DFT results

When Ta at the W position (next to 3 S and 3 Se) in WMoSSe3 (space group P3m1) (1 in 6) is calculated with PBE+D3(BJ), the cell parameter a is 3.261 Å, the length of lattice vector c is 25.07 Å, the mean dopant-site bond length (CN = 6) is 2.508 Å and the atomic volume change ΔΩ/Ω0 is 0.383 %.
We ran AM05 on neutral antisite P on the As sublattice in CuPt-ordered Ga2PAs (28-atom cell, from the pure elements) (remark: doubtful: it includes the strain energy of another functional's geometry) and found that its formation energy E_f is -0.09 eV.